Simulation summary

compound	system	theory	remark	largest atomic displacement in the host lattice [Å]	host-lattice strain energy [eV]
transition state of boron in-diffusion at the (100) surface of iridium	1.7 B atoms/nm², between its most stable site up to 2.15 Å deep and that 2.15 to 4.3 Å deep	rev-vdW-DF2	the real surface reconstructs, unlike this one; the saddle leads to a state with a displaced host atom	1.84	4.42
transition state for diffusion of P into the Si-terminated C49-TiSi2(021) surface	axes a < c < b, 1.2 P atoms/nm², between its most stable site on the surface and that up to 2.37 Å deep	rev-vdW-DF2	the real surface would probably be partly covered by its own adatoms; the saddle leads to a state with a displaced host atom	1.32	3.19